Simulation summary

Al,F-codoped polar orthorhombic HfO₂ (Pca2₁) with Al on 12.5% of cation sites and F on 6.25% of anion sites (stress-free, one Hf₂₈Al₄O₆₀F₄ SQS, most favourable unconstrained ferroelectric reversal path identified in a cell of 32 f.u.) was studied in DFT-r2SCAN (remark: not checked against measurements; a more distorted form of the stress-free polar phase is lower), where its switching barrier equals 32.6 meV per formula unit.
Within LAK, tetragonal RhTi₂ (I4/mmm) (structure optimized with r2SCAN) is found to have a ballistic conductance per area (across the (001) plane) of 0.387 ×10¹⁵ S/m², a ballistic conductance per area (across the (100) plane) of 0.573 ×10¹⁵ S/m², a ballistic conductance per area (across the (110) plane) of 0.497 ×10¹⁵ S/m², a ballistic conductance per area (across the (101) plane) of 0.553 ×10¹⁵ S/m² and a ballistic conductance per area (across the (111) plane) of 0.499 ×10¹⁵ S/m².
Within optB88-vdW//r2SCAN+rVV10, the reaction Ru(C6H6)(chd) → Ru(C6H6)* + chd (Ru(C6H6)(chd) = (benzene)(1,3-cyclohexadiene)ruthenium) on Si(100)-(2×1):H with one H per dimer atom (slab cell with a surface area of 1.18 nm²) (remark: r2SCAN+rVV10 missed its lab check on barriers; a lower path may exist; from a constrained structure, not a true saddle; the products lie above the transition state) is found to have an activation barrier (from the adsorbed state) of 1.50 eV and a transition-state energy (relative to the separated reactants) of 0.77 eV.
Within HSE06 ΔSCF on r2SCAN geometries, an In atom (with a share of the trapped electrons; neighbours O at 2.17, 2.21, 2.23 and 2.29 Å; nearest metal In at 2.87 Å; 1.83 Å from the defect) at an O vacancy (charge 0; the missing O was bonded to 2 In and 1 Ga; nearest metals In at 1.6 Å, In at 1.8 Å, Ga at 2.2 Å, Ga at 3.6 Å and Ga at 3.7 Å) in amorphous indium-gallium oxide (1:1 In:Ga) (remark: not checked against measurements; a learned potential made the glass) is found to have a core-level In 3d binding-energy shift (relative to its element's mean in the defect-free film) of -0.43 eV.
Within harmonic transition-state theory on r2SCAN+rVV10//rev-vdW-DF2, the reaction CO* → C* + O* on Si-terminated NbSi₂(10-12) (remark: the same calculation in rev-vdW-DF2 missed its lab check on barriers) is found to have a log10 of the forward rate constant in s⁻¹ (200 °C) of 0.1, a log10 of the forward rate constant in s⁻¹ (300 °C) of 2.1, a log10 of the forward rate constant in s⁻¹ (400 °C) of 3.5 and a log10 of the reaction probability per collision from the gas (300 °C) of -1.3.
Within r2SCAN on r2SCAN+rVV10 geometries, brookite TiO₂(100) (Pbca, free-standing slab, 3 cation layers) (Miller indices referred to a 9.2 × 5.4 × 5.1 Å cell, clean surface) (remark: not checked against measurements; these methods wrongly put other TiO2 phases below rutile) is found to have an energy relative to the bulk rutile (P42/mnm) phase of 630.3 meV per cation and an energy of the crystal that it was cut from relative to the bulk rutile (P42/mnm) phase of -28.7 meV per cation.
CH₂OH* → CH₂* + OH* on Ir(111) was studied in harmonic transition-state theory on optB88-vdW//rev-vdW-DF2 (remark: the same calculation in rev-vdW-DF2 missed its lab check on barriers; further bonds break past the saddle), where its log10 of the forward rate constant in s⁻¹ (200 °C) equals 7.9, its log10 of the forward rate constant in s⁻¹ (300 °C) equals 9.1, its log10 of the forward rate constant in s⁻¹ (400 °C) equals 9.9 and its log10 of the backward rate constant in s⁻¹ (300 °C, per site at unit coverages) equals 9.3.
F-43m InAs containing 6.6×10²⁰ cm⁻³ of Se_As defects (3.7% of As sites) (periodic doping, neutral charge state, lattice vectors held at pristine r2SCAN+rVV10 values, SOC off) was studied in DFT-r2SCAN (remark: not checked against measurements), where its dopant scattering potential for electrons (rms matrix element times cell volume, between states 0.60 Å⁻¹ apart and 1.21 eV from the band edge) equals 76 eV Å³.
Within DD-r2SCAN, Si on In's site next to a vacancy of Ga in CuAu-I ordered InGaAs2 (P-4m2) (an ordered alloy, in its lowest form at each charge) (remark: not checked against measurements) is found to have a transition level above valence band (-1/-2) of 0.38 eV, a pressure coefficient of the transition level's height above the valence band (-1/-2) of -6 meV/GPa and a pressure coefficient of the transition level's depth below the conduction band (-1/-2) of 105 meV/GPa.
The initial uptake of tricarbonyl(trimethylenemethane)ruthenium after the inhibitor acetylacetone (enol) (100 Pa; a layer with a one-molecule gap in each cell wherever it stays) on clean Co(0001) compared with amorphous SiO₂ with an OH density of 4.1 nm⁻² (10 Pa precursor partial pressure) was studied in transition-state theory on rev-vdW-DF2//r2SCAN+rVV10 (no better than guessing on published processes) (remark: this method missed its lab check on sticking probabilities; first steps on ideal surfaces, not a film's selectivity; one patch of a glass that a learned potential made; the limits are for a further step that takes 1 s or no time; the reference surface relaxed to a lower form; the slab has a lower form; this approach missed its lab check on selectivity; uptake on Co(0001) may be too high), where its lower limit of log10 of the uptake rate on Co(0001) over that on SiO2 (250 °C) equals 7.9, its lower limit of log10 of the uptake rate on Co(0001) over that on SiO2 (350 °C) equals 7.5, its upper limit of log10 of the uptake rate on Co(0001) over that on SiO2 (250 °C) equals 10.3 and its upper limit of log10 of the uptake rate on Co(0001) over that on SiO2 (350 °C) equals 11.6.
theta-phase CuAl₂, (101)[010] symmetric tilt GB, Mn on Cu site (substitutional at a Cu site 2.0 Å from the GB plane, one solute per 0.92 nm²) was studied in DFT-r2SCAN (remark: not checked against measurements; a lower structure of the clean boundary exists), where its segregation energy from a substitutional site in bulk CuAl2 (negative if bound) equals -0.03 eV.
Within r2SCAN+rVV10, the reaction Si3H8(g) + H* → SiH3* + Si2H6(g) (exchange with a surface group; the molecule's Si atom gives one of its own H atoms to the leaving group, and takes the surface's) at a surface Ge atom next to Si on H-covered Si(001)-2×1 (2.36 nm² cell) (remark: not checked against measurements) is found to have an activation barrier (from the adsorbed state) of 1.78 eV, a transition-state energy (relative to the separated reactants) of 1.37 eV, a reverse barrier (from the adsorbed products) of 2.03 eV and an overall barrier (largest rise from any state to a later one, desorption included) of 1.78 eV.
Within r2SCAN+rVV10, wurtzite AlN with Sc on 25% of the cation sites ((0001) film at +3% biaxial strain, one quasi-random Al36Sc12N48 cell, single domain) (remark: not checked against measurements) is found to have a piezoelectric constant d33,f of a clamped film (along its normal) of 18.36 pm/V.
Within DFT-r2SCAN, an O atom (bonded to 4 Zn; 3.25 Å from the defect) at interstitial H (charge +1; as a hydroxyl; nearest metals Zn at 2.3 Å, Zn at 2.4 Å, Zn at 2.5 Å, Zn at 2.7 Å and Zn at 3.0 Å) in amorphous Ga-Zn oxide (Ga:Zn = 1:5) (remark: not checked against measurements; a learned potential made the glass; without the cell's charged background, about 0.2 eV higher per unit of positive charge; with the core hole its sign may differ) is found to have an initial-state O 1s binding-energy shift (relative to its element's mean in the defect-free film) of 0.28 eV and an initial-state O 1s binding-energy shift (relative to the same atom without the defect) of 0.11 eV.
Within r2SCAN ΔSCF on r2SCAN+rVV10 geometries, a Cl atom (bonded to Hf, and to Ta of the surface; one of 4 alike) of intact adsorbed HfCl4 on clean (100) facet of the cubic polymorph of TaN (distorted structure) (adsorbate coverage of 0.65 per nm²) (remark: not checked against measurements; the thin slab distorts; the surface is metastable, as it has a lower form; the slab is probably too thin, so it may be 0.4 eV off) is found to have a core-level Cl 2p3/2 binding-energy shift (relative to Cl bonded to Hf in gaseous HfCl4, after adding the adsorbate-free surface's work function) of -2.94 eV, an initial-state part of the Cl 2p3/2 shift (relative to Cl bonded to Hf in gaseous HfCl4, after adding the adsorbate-free surface's work function) of -0.67 eV and a final-state (screening) part of the Cl 2p3/2 shift (relative to Cl bonded to Hf in gaseous HfCl4, after adding the adsorbate-free surface's work function) of -2.27 eV.
Within r2SCAN with semicore states, an O atom (bonded to 3 Ga at 1.78 to 2.27 Å) in amorphous Ga₂O₃ (a-Ga₂O₃) (defect-free quenched configuration #1) (remark: such values missed their lab check; a learned potential made the glass; the sign means little, as η is near 1) is found to have a quadrupole coupling C_Q of ¹⁷O of 5.91 MHz.
Within CCSD(T)//ωB97X-D3(BJ), gaseous W(NtBu) (name: (tert-butylimido)tungsten) (remark: not checked against measurements) is found to have a vertical ionization energy of 6.71 eV, an adiabatic ionization energy of 6.69 eV, a vertical electron affinity of 0.45 eV and an adiabatic electron affinity of 0.58 eV.
Within DLPNO-CCSD(T)/CBS//B3LYP-D4 plus ωB97M-V/SMD solvation, the aqueous cleavage of the Si-Si bond of SiHF2-SiH3 (a cluster model of silicon) by water (3 further explicit waters, in pure water, associative path) (remark: this method missed its lab check; the change with temperature is unreliable) is found to have a log10 of the Eyring rate per bond in s⁻¹ (80 °C, in pure water) of -3.3 and a log10 of the Eyring rate per bond in s⁻¹ (160 °C, in pure water) of -1.8.
the aqueous conversion of [Ce(C2H5O7P2)(OH)(H2O)5]⁻ (square antiprismatic, doublet, ligand bound by 2 phosphoryl O, protonated at alcohol O and phosphoryl O) to [Ce(C2H5O7P2)(OH)(H2O)4]⁻ (capped octahedral, doublet, ligand bound by 2 phosphoryl O, protonated at alcohol O and phosphoryl O) (balanced by liquid water; ligand, in any protonation state: 1-hydroxyethane-1,1-diphosphonate) was studied in PBE0-D3(BJ)/SMD//B3LYP-D4 with no outer waters (remark: not checked against measurements), where its standard Gibbs energy change at 25 °C equals -0.1 kJ/mol.
Within ωB97X-D3(BJ), the reactant complex of the gas-phase protolysis Co(tmeda)Cl2 + N2H4 → Co(NH2NH)(tmeda)Cl + HCl (quartet; tmeda: tetramethylethylenediamine) is found to have an entropy at 298 K and 1 bar relative to the separated reactants of -171.7 J/(mol K), a total Hirshfeld charge on the first reactant's atoms of -0.16 e and a net spin population on the first reactant's atoms of 2.94.
The reaction OH* + MeSO3H → O3SMe* + H2O (surface group's replacement) on amorphous SiO₂ with 4.1×10¹⁴ OH/cm² (lateral cell area of 1.45 nm²) was studied in ωB97M-V//r2SCAN+rVV10 with a CCSD(T) cluster correction (remark: not checked against measurements; one patch of a glass that a learned potential made), where its activation barrier (from the adsorbed state) equals 0.99 eV, its transition-state energy (relative to the separated reactants) equals -0.14 eV and its reverse barrier (from the adsorbed products) equals 0.79 eV.
Within RPBE//rev-vdW-DF2, the reaction SiH3SiH* → SiH3* + SiH* on Si/Ti-terminated C54-TiSi2(131) (axes a < b < c) (remark: not checked against measurements; an adsorbate has partly split) is found to have a reaction energy (each species adsorbed separately) of -0.66 eV.
Within DD-RSH-CAM, interstitial Pt in MgO (Fm-3m) (remark: a lower state may be missing; a charge may not be stable; this method missed its lab check on levels) is found to have an emission width at 300 K (electron capture at charge +1) of 0.82 eV.
Within r2SCAN+rVV10, indium-doped Al₀.₆₇Sc₀.₃₃N, rocksalt phase, doping level 2.08% of cation sites (unstressed, disorder represented by a single Al₃₁Sc₁₆InN₄₈ quasirandom cell) is found to have an effective coordination number of Al of 5.8, a mean bond length of Al of 2.070 Å, an effective coordination number of Sc of 5.9, a mean bond length of Sc of 2.165 Å, an effective coordination number of In of 5.9 and a mean bond length of In of 2.198 Å.
Within rev-vdW-DF2, solid Ti2(C6H15NSi)2(NMe2)4 (C6H15NSi has SMILES CC[Si]([N-2])(CC)CC) (P21/c molecular crystal with 2 formula units in the primitive unit cell) is found to have a density of 1.168 g/cm³, a lattice constant along the unique axis of 12.750 Å and a lowest optical phonon wavenumber at Γ of 27 cm-1.
Within PBE0-D3(BJ)//ωB97X-D3(BJ), the gas-phase dissociative ionization e⁻ + SO2Br2 → SOBr2 + O⁺ + 2 e⁻ (remark: not checked against measurements) is found to have a thermochemical threshold energy at 0 K of 17.75 eV.
anatase TiO2 with 1 Ba for Ti and 2 interstitial H in 8 formula units (lowest arrangement found, stress-free, space group P1, the ideal anatase cell's axes a ≤ b, single domain at 0 K and fixed strain) was studied in DFT-PBEsol (remark: the same calculation in r2SCAN+rVV10 missed its lab check; its symmetry isn't settled), where its mean static permittivity equals 39.9, its static permittivity along a equals 50.4, its static permittivity along b equals 41.9 and its static permittivity along c equals 27.3.
An ordered monolayer of the thiol C8H18S (R-SH → RS* + ½ H2, R = octyl) on adsorbate-free Pt(111) surface (surface density 5 molecules per nm², 1 in each cell) was studied in rev-vdW-DF2 (remark: this kind of calculation missed its lab check; such changes were mostly too negative), where its change in work function on coating equals -2.37 eV.
a lone copper adatom at an A step on Cu(111) whose edge has antimony in every second site was studied in DFT-PBEsol (remark: the same calculation in r2SCAN+rVV10 missed its lab check on metal adatoms; the adatom is metastable, as it's lower once it enters or rearranges the surface; the added element's arrangement is assumed), where its adsorption energy at the step's foot, from the free atom (negative if bound) equals -3.613 eV.
Within rev-vdW-DF2, IrI₂ on the silicon-terminated IrSi(011) surface, Miller index referred to axes b < a < c is found to have a net Bader charge on the adsorbate of -1.00 e, a work function change on adsorption (one adsorbate per 1.57 nm²) of 0.15 eV and a highest harmonic wavenumber of the adsorbate of 189 cm-1.
the gas-phase ion-pair formation e⁻ + ZrCl2(OMe) → ZrCl2⁻ + OCH3⁺ (rearranged) + e⁻ was studied in B2GP-PLYP-D3(BJ)//ωB97X-D3(BJ) (remark: not checked against measurements), where its thermochemical threshold energy at 0 K equals 11.06 eV.
An N atom (in C11H24HfN3, which has no bond to the surface; bonded to H, 2 C and Hf) of reacted HfCp(NMe2)3 (turned into C11H24HfN3 (with H from the slab, with no bond to the surface)) on Ru(0001) slab with H adatoms in threefold fcc sites at full monolayer coverage (adsorbate coverage of 0.99 per nm²) was studied in RPBE ΔSCF on r2SCAN+rVV10 geometries (remark: its lab check passed, but had no case like this; other products may be lower; the hole is probably overscreened in this small cell; a charge-transfer final state, so the main line may lie higher), where its core-level N 1s binding energy (from the Fermi level, calibrated to one measured line) equals 400.89 eV.